crystal & symmetry & functional & result \\
\hline
CeOCl2 & P6_3/mmc & HSE06+D3 & volume 20.2 Å³ per atom \\
Cu3In & I4/mmm & DFT (LDA) & volume 13.1 Å³ per atom \\
CrSiP2ON5 & Cm & DFT (r2SCAN) & shear modulus 189 GPa; Young's modulus 456 GPa \\
ordered Mg0.5Cd0.5P4 & C222_1 & r2SCAN+rVV10 & calculated band gap 1.13 eV \\